Calculated properties

According to rev-vdW-DF2//r²SCAN+rVV10, the removal of one surface atom as SiF3(g) on F-covered 4H-SiC(11$\bar{2}$0) (bare starting surface, 18.6 F nm⁻²) (1.07 nm^2 surface supercell) (remark: not checked against measurements; a rebuilt layer, which a real surface needn't reach; an upper bound) has a lowest removal energy found among the sites, with any ligands supplied by the surface of 3.33 eV. According to rev-vdW-DF2//r²SCAN+rVV10, the removal of one surface atom as GeCl2(g) on Ge(111), with one H on each top Ge atom, after adsorbing 3.2 HCl per nm² (1.25 nm² cell) (remark: not checked against measurements; a rebuilt layer, which a real surface needn't reach; an upper bound) has a lowest removal energy found among the sites, with any ligands supplied by the surface of 2.54 eV. According to r²SCAN+rVV10, the removal of one surface atom as WF(g) on F/W(100) with 2.5 F atoms nm⁻² adsorbed on the originally clean surface (0.80 nm^2 surface supercell) (remark: not checked against measurements; an upper bound; r2SCAN+rVV10's magnetism here may be an artefact) has a lowest removal energy found among the sites, with any ligands supplied by the surface of 8.83 eV. According to rev-vdW-DF2//r²SCAN+rVV10, the removal of one surface atom as TaF(g) on clean (100) surface of cubic TaN after uptake of 7.8 F atoms/nm² (0.77 nm^2 surface supercell) (remark: not checked against measurements; an upper bound; r2SCAN+rVV10's magnetism here may be an artefact; the starting surface has a lower form) has a lowest removal energy found among the sites, with any ligands supplied by the surface of 7.76 eV. At the RPBE//r²SCAN+rVV10 level, the removal of one surface atom as CCl(g) on diamond(111), with one H on each top C atom, after replacing 9.1 H per nm² by Cl (0.88 nm^2 surface supercell) (remark: not checked against measurements; an upper bound) shows a lowest removal energy found among the sites, with any ligands supplied by the surface of 7.01 eV.